Simulation summary

1. C1 N1 V2 [Amm2, No. 38]: PET-OMat-S (machine-learned potential) (remark: without LO-TO splitting) ω_max(Γ) 727 cm-1